formula & symmetry & system & theory & remark & result \\
\hline
NbW3Mo6 & P21/m & - & DFT-PBEsol & - & bulk modulus B 282 GPa \\
SrZn2F6 (11-20) surface & P-31m & film 5.3 angstroms in thickness & DFT-PBEsol & - & ionization potential 7.98 eV \\
Al4NP3 (11-20) surface & R3m & film 9.2 angstroms in thickness & optB88-vdW & - & CBM depth below vacuum 4.41 eV \\
PtAu4Ag4 (110) surface & I4/mmm & film 12.1 angstroms in thickness & DFT-HSE06 & - & theoretical energy gap 0.00 eV \\
TiNi4Al5 & P4/mmm & - & r2SCAN+rVV10 & - & theoretical energy gap 0.00 eV \\
NiPtO3 & R-3 & - & AM05 & not the ground state; doubtful: the gap is so narrow that the bands may be inverted & hole effective mass (harmonic mean over directions) 1.385 m_e \\
MoMn2Co & Fm-3m & neutral Mo-site vacancy (VMo), supercell size: 32 atoms & PBEsol+DMFT & - & maximum long-time d-shell magnetic moment in the paramagnetic phase 2.387 Bohr magnetons; largest instantaneous d-shell moment m_inst 2.933 Bohr magnetons \\
Ba4Sr2O5N & C2 & dopants close together & DFT-r2SCAN & - & total magnetic moment per cell 2 Bohr magnetons; maximum atom-resolved spin moment 0.657 Bohr magnetons \\
PtGaGe & F-43m & neutral Ga vacancy, 24-atom cell & DFT-PBEsol & doubtful & density of electronic states g(E) within roughly 0.4 eV on either side of the Fermi level 0.395 states/eV per atom \\
D022 VAl3 & I4/mmm & Rh substituting for Al (site 2 of 2), 1 in 27 & r2SCAN+SOC & - & density of electronic states g(E) within roughly 0.4 eV on either side of the Fermi level 0.457 states/eV per atom \\
KTbS2 & R-3m & - & DFT-PBEsol & - & magnetic moment per atom 1.50 Bohr magnetons per atom \\
distrontium copper trioxide & Immm & Nb incorporated on the Cu sublattice (NbCu), substituted fraction x = 1/5 & r2SCAN+D3(BJ) & - & density of electronic states g(E) within roughly 0.4 eV on either side of the Fermi level 0.165 states/eV per atom \\
Ta2Nb4C3 & Cm & neutral Nb vacancy (site 1 of 4), 27-atom cell & r2SCAN+SOC & - & density of electronic states g(E) within roughly 0.4 eV on either side of the Fermi level 0.436 states/eV per atom \\
K2HfTaO6 & Fm-3m & neutral N interstitial (N(i)), supercell size: 40 atoms & DFT-PBEsol & - & density of electronic states g(E) within roughly 0.4 eV on either side of the Fermi level 0.239 states/eV per atom \\
VRu3 & P63/mmc & (0001) surface, 4.2 Å film & DFT-HSE06 & - & vacuum work function 4.64 eV \\
ScMnGe (10-10) surface & P-62m & film 5.6 angstroms in thickness & DFT-r2SCAN & - & magnetic moment per atom 1.38 Bohr magnetons per atom \\
NaNb3O8 & Pmmn & N substituting for O (site 4 of 5), 1 in 32 & DFT-r2SCAN & - & ΔE_sub 4.92 eV \\
Ca3N2 & C2/m & (100) surface, 4.9 Å film & DFT-HSE06 & - & ionization potential 2.80 eV \\
PbTe2 & Pnnm & - & DFT-PBEsol & - & mean atomic volume 37.9 Å³ per atom \\
Sr2NiH5 & I4mm & - & DFT-r2SCAN & - & mean atomic volume 12.9 Å³ per atom \\
TaCu2Al & P4mm & neutral Ta-on-Al antisite, 32-atom cell, from the pure elements & DFT-r2SCAN & - & E_form 1.06 eV \\
Ca2IrInN & P4/mmm & - & r2SCAN+rVV10 & - & density of electronic states g(E) within roughly 0.4 eV on either side of the Fermi level 0.421 states/eV per atom \\
TaBSe & R-3m & nanosheet, 2 ML & DFT-r2SCAN & - & density of electronic states g(E) within roughly 0.2 eV on either side of the Fermi level 0.184 states/eV per atom \\
Ta2Se & - & neutral Ta-site vacancy (VTa) (13-fold site) in a sheet, 54-atom supercell, Se-rich conditions & optB88-vdW & doubtful: it includes the strain energy of another functional's geometry & E_form -0.22 eV \\
CoPt (10-10) surface & P-3m1 & film 6.9 angstroms in thickness & DFT-r2SCAN & doubtful: the cells may differ in a second way, such as a distortion that only some of them made, so their differences needn't come from the stated change & vacuum work function 5.24 eV \\
GdScSb & P4/nmm & (100) surface, 8.6 Å film & MACE-MPA-0 (machine-learned potential) & - & γ_surf 0.95 J/m2 \\
AuCu2In4 & - & (100) slab, ~11 Å thick, indexed on the ordered crystal's axes & DFT-PBEsol & doubtful & density of electronic states g(E) within roughly 0.2 eV on either side of the Fermi level 0.434 states/eV per atom \\
Ga3NPAs & Imm2 & (010) surface, 3.7 Å film & DFT-r2SCAN & - & ionization potential 4.91 eV \\
rock-salt chromium mononitride & - & Mg incorporated on the Cr sublattice (MgCr), substituted fraction x = 1/16 & HISS & not the ground state & density of electronic states g(E) within roughly 0.4 eV on either side of the Fermi level 0.159 states/eV per atom; spin polarisation near the Fermi level 98.38 %; maximum atom-resolved spin moment 2.678 Bohr magnetons \\
SrPdAl3 (100) surface & I4mm & film 13.0 angstroms in thickness & mBEEF & - & vacuum work function 3.91 eV \\
Mg4Au3Cu (11-20) surface & R-3m & film 9.1 angstroms in thickness & MACE-MPA-0 (machine-learned potential) & - & γ_surf 0.75 J/m2 \\
ordered W0.25Mo0.75S1.75Se0.25 & Cm & neutral S-site vacancy (VS) (site 6 of 7), supercell size: 24 atoms & GFN1-xTB (tight binding) & doubtful: it relaxed to a cell whose proportions differ from the given one's by over 8% & theoretical largest Eg near the Fermi energy 0.491 eV; theoretical energy gap between occupied and unoccupied states 0.491 eV \\